Computed values

r2SCAN+rVV10 predicts that the ligand transfer F* + Zn(CH3)2 → CH3* + ZnF(CH3), which hands CH3 to a top Zr atom (originally bonded to 5 F and 3 O) on fluorinated monoclinic ZrO2(-111), with 18.0 F per nm² (1.33 nm² cell) (remark: the starting site has a lower form; the surface is metastable, as it has a lower form) has a length of the newly formed C-Zr bond in the product of 2.20 angstrom.